Simulation summary

formula; space group; theory; formation energy from the elements [eV/atom]
Na3GdBr6; P21/c, #14; r2SCAN+rVV10; -1.91